Simulation summary

AuPt2Te3(0001) surface [P-3m1], 5.1 Å film / SOGGA / electronic DOS in a window of about ±0.2 eV centered on the Fermi energy 0.311 states/eV per atom
SrRuPb2O6 [P21/c] / mBEEF / electronic DOS in a window of about ±0.4 eV centered on the Fermi energy 0.213 states/eV per atom / spin polarisation near the Fermi level 66.28 % / largest local spin magnetic moment μ_spin 1.604 Bohr magnetons
Al2NbPd9 [P4/mmm] / HSE06 hybrid DFT / electronic DOS in a window of about ±0.4 eV centered on the Fermi energy 0.278 states/eV per atom
HfNbS8Sn2 [P3m1], vanadium replacing Sn (site 2 of 2), 1 in 6 / r2SCAN+D3(BJ) (remark: doubtful) / electronic DOS in a window of about ±0.4 eV centered on the Fermi energy 0.173 states/eV per atom / spin polarisation near the Fermi level -30.07 % / total magnetic moment per cell 1.443 Bohr magnetons / largest local spin magnetic moment μ_spin 1.233 Bohr magnetons
BiCa(110) surface [P4/mmm], 10.5 Å film / DFT (PBEsol) / workfunction 3.39 eV
BaMoO4 [I41/amd], S replacing O (SO), 1 in 32 / HSE06 hybrid DFT / computed largest spacing between adjacent energy levels near the Fermi level 4.301 eV / computed electronic gap between occupied and empty levels 4.301 eV [measured: undoped BaMoO4 (scheelite, I41/a): optical gap = 4.3 eV (powder, solid-state synthesis at 900 C, crystallite size 154 nm, UV-Vis absorption)]
double perovskite Ba2CdWO6 [Fm-3m], Li substituting for Cd, 1 in 4 / DFT (PBEsol) / largest local spin magnetic moment μ_spin 0.048 Bohr magnetons
CrPd3Ti4(110) surface [P4/mmm], 10.3 Å film / DFT (PBEsol) / electronic DOS in a window of about ±0.2 eV centered on the Fermi energy 1.212 states/eV per atom / spin polarisation near the Fermi level -9.82 % / largest local spin magnetic moment μ_spin 1.203 Bohr magnetons
Ga2Sc3Zn7 [C2/m] / DFT (PBEsol) / V/N 16.1 Å³ per atom
C6Ge3Si5 [Cm], neutral missing Si atom (VSi) (site 4 of 5), 42-atom cell / DFT-LDA / electronic DOS in a window of about ±0.4 eV centered on the Fermi energy 0.093 states/eV per atom
Fe2LaSi, film, in (11-20) orientation,, about 8 Å thick (on the ordered crystal's own axes), with Ni for the outermost Fe / HSE12s (remark: doubtful) / workfunction 3.43 eV
In3S2Se2(001) surface [C2/m], 19.9 Å film / MS-B86bl / workfunction 4.46 eV
LaAuSb [P63/mmc], Bi substituting for Sb, 1 in 12 / HSE06 hybrid DFT / computed electronic gap between occupied and empty levels 0.000 eV
HfS3SeSn [P-1], P replacing Se (PSe), 1 in 4 / HSE06+D3(BJ) / computed largest spacing between adjacent energy levels near the Fermi level 0.789 eV / computed electronic gap between occupied and empty levels 0.000 eV
CsGdS2 [P63/mmc], Bi replacing S (BiS), 1 in 16 / HSE06 hybrid DFT (remark: doubtful) / computed largest spacing between adjacent energy levels near the Fermi level 0.885 eV / total magnetic moment per cell 55 Bohr magnetons
TaSn4Se10 [P-3m1], neutral Sn vacancy (site 2 of 2), 45-atom cell, from the pure elements / r2SCAN+D3(BJ) (remark: doubtful: the cells may differ in a second way, such as a distortion that only some of them made, so their differences needn't come from the stated change) / E_f 2.77 eV
CaCu5-type Pt5Sr, neutral missing Pt atom (VPt) (8-fold site), 36-atom cell, Sr-rich / rMS-RPBEl (remark: doubtful: it includes the strain energy of another functional's geometry) / E_f 1.63 eV
Ti2NiAs [P21/m], (100) surface, 9.3 Å film / DFT-LDA / workfunction 4.37 eV
Se3Ti2(10-11) surface [R-3c], 10.3 Å film / SCAN+rVV10 / electron affinity 5.05 eV
AsPSc2 [P4/mmm], neutral As-on-P antisite defect (AsP), 32-atom cell / HISS / electronic DOS in a window of about ±0.4 eV centered on the Fermi energy 0.056 states/eV per atom
NbVW2 [F-43m], neutral Nb-on-W antisite defect (Nb_W) (next to 4 V and 4 W), 32-atom cell, from the pure elements / TM (remark: doubtful: it includes the strain energy of another functional's geometry) / E_f 0.30 eV
Ba2Pd6GaAl [R-3] / PET-OMat-S (machine-learned potential) / K_0 55 GPa
In4Ga3P2As5 [R3m], neutral In vacancy (site 2 of 4), 42-atom cell / r2SCAN meta-GGA / mean outward displacement of first-shell atoms from the defect site -0.344 Å / maximum host-atom displacement Δr_max 0.385 Å
AgBa2O6Sb [I4/m] / r2SCAN meta-GGA (remark: doubtful) / directional harmonic mean hole mass ⟨1/m_h*⟩⁻¹ 1.992 m_e